Calculated properties

| formula | symmetry | system | lab value | functional | remark | result |
|---|---|---|---|---|---|---|
| Lu4Au3Li | P4/mmm | - | - | HSE06 | without LO-TO splitting | highest Γ-point phonon frequency 336 cm⁻¹ |
| AlIn2N3 | P3m1 | -1.5% uniaxial strain along [0001] | - | revM11 | - | calculated direct gap E_g,dir 6.878 eV |
| CaCdSi | P4/nmm | - | - | HISS+SOC | - | calculated band gap 0.00 eV |
| GaAlIn2Se4 | P1 | +1.6% biaxial strain in the (001) plane, other dimensions held | - | r2SCAN | doubtful: the cell's symmetry or starting geometry may have kept it from a lower structure | strain energy 2.972 meV atom⁻¹ |
| Be2SSe | I-42d | at 15 GPa | - | r2SCAN | - | average volume per atom 13.8 Å3/atom |
| Sn3Ge2 | Imm2 | at 0.5 GPa | - | HSE06 | - | average volume per atom 29.8 Å3/atom |
| Ga4MgAgLa | P4/mmm | - | - | HSE12s | - | calculated band gap 0.00 eV |
| Si3GeSn2 | I-4m2 | +1% biaxial strain in the (001) plane | - | LDA | - | strain energy 1.802 meV atom⁻¹; mean in-plane stress (negative in compression) 1.146 GPa |
| BiAlS2 | P2/c | - | - | OFR2 | - | density of states N(E) averaged over approximately E_F ± 0.2 eV 0.114 states/eV per atom |
| TaIr7 | Fm-3m | - | - | GFN1-xTB (tight binding) | without LO-TO splitting | highest Γ-point phonon frequency 152 cm⁻¹ |
| hexagonal perovskite Nb4Ba5O15 | - | - | band gap 3.85 eV (layered perovskite) | N12-SX | - | calculated band gap 4.29 eV |
| Al3GaZn2O8 | R-3m | -1.2% biaxial strain in the (0001) plane | - | HSE06 | - | calculated band gap 5.63 eV |